Computed values

InBAl4P2Sb4 [Pmm2, orthorhombic], 2/2 superlattice / r2SCAN / mean bond length at the B site for 4-fold coordination: 2.331 Å